Formula	Space group	Method	Remark	Conduction-band effective mass [mₑ]
CdSb2	P4_32_12	r²SCAN+D3(BJ)	-	0.12
CaAgSCl	R3m	DFT-LDA	-	0.31
Sr2HfS4	I4/mmm	DFT (PBEsol)	doubtful	0.22
Mg2BiAsP2	P1	DFT (PBEsol)	-	0.15